First-principles data

formula & space group & system & theory & result \\
\hline
Bi2GeO5 & Cmc2_1 & (001)-plane biaxial strain: +1% & DFT-r2SCAN & low-frequency dielectric constant 35 \\
K2NiF4-type Ba2SnO4 & - & (001)-plane biaxial strain: -0.8% & TM & calculated smallest direct gap 3.268 eV \\